Simulation summary

* substitutional Y on the Hf site in the TiN(001)/m-HfO₂(010)/TiN(001) MIM stack, O-rich by 3.7 per nm², 2.8 Å from the electrode's outer plane at interface 1, at a site bonded to 6 O, 9.4×10¹³ per cm²: GGA-PBEsol (remark: one site in one model; not checked against measurements) formation energy (EF = electrode Fermi level, μ_Y and μ_Hf from hcp Y and hcp Hf) -0.32 eV